First-principles data

Task: estimate the LDA result for AgSnGaF6 (space group #143) (in the unit cell of InSnGaF6).
Answer: calculated band gap 3.36 eV

Task: estimate the SevenNet-l3i5 (machine-learned potential) result for PtCuO2 (space group #10) (remark: without LO-TO splitting).
Answer: highest zone-center phonon 617 cm⁻¹

Task: estimate the r2SCAN result for Pd3Au3In2 (space group #47) (remark: doubtful: the k-mesh, or the interpolation on it, may be too coarse).
Answer: density of states within about 0.2 eV of the Fermi level 0.357 states/eV per atom

Q: What does r2SCAN+rVV10 give for Sn3Br4I2 (space group #164) (ε_biax = +1% in the (0001) plane)?
A: The energy relative to the unstrained cell is 0.599 meV/atom and the mean in-plane stress, positive in tension is 0.276 GPa.

Task: estimate the HISS+SOC result for ordered Ba0.5Sr0.5Ta0.5Nb0.5O3 (space group #216).
Answer: density of states within about 0.2 eV of the Fermi level 0.237 states/eV per atom

Task: estimate the r2SCAN-L result for Mn2Co4GeSb (space group P4/mmm).
Answer: density of states within about 0.2 eV of the Fermi level 0.242 states/eV per atom, spin polarisation near the Fermi level 99.79 % and largest spin moment on one atom 3.448 μB

Q: What does BLYP give for CoCu2 (space group #164)?
A: The volume is 12.1 Å³ per atom.

Task: estimate the r2SCAN result for ordered CdS0.8Se0.2 (space group #87) (under uniaxial strain of -2% in the [001] direction).
Answer: lattice constant a 8.757 Å, lattice constant c 5.402 Å, density 6.167 g/cm³, mean distance to the nearest neighbour 2.701 Å, shortest distance from S to its first shell of neighbours 2.701 Å and longest distance from S to its first shell of neighbours 2.782 Å

Task: estimate the r2SCAN result for Cr5Ir (space group #123) (remark: doubtful).
Answer: formation energy 0.01 eV per atom

Q: What does vdW-DF-cx give for K2VBr6 (space group #225) (spin-paired calculation)?
A: The density of states within about 0.4 eV of the Fermi level is 0.804 states/eV per atom.

Q: What does HSE06 give for Ag2SnSe2Te (space group #36)?
A: The calculated smallest direct gap is 0.847 eV.

Q: What does PBEsol+SOC give for ordered Mg0.5Hg0.5MnS0.5Te1.5 (space group #6) (remark: not the ground state)?
A: The density of states within about 0.2 eV of the Fermi level is 0.098 states/eV per atom, the largest spin moment on one atom is 4.270 μB and the largest orbital moment on one atom, in size is 0.025 μB.

Task: estimate the r2SCAN result for Ba2YZrO6 (space group #12) (ε_biax = +1.5% in the (010) plane).
Answer: longest distance from Zr to its first shell of neighbours 2.124 Å and strain normal to the (010) plane -1.163 %

Q: What does r2SCAN give for Hf4Co3Au (space group Pm)?
A: The mean distance from the Co site to its 9 nearest neighbours is 2.697 Å.

Task: estimate the r2SCAN+D3(BJ) result for C2H4Sb4 (space group Cc) (remark: without LO-TO splitting).
Answer: highest zone-center phonon 3048 cm⁻¹

Q: What does SG4 give for C18H8N4O2 (space group #12) (remark: doubtful)?
A: The electron effective mass is 1.64 electron masses.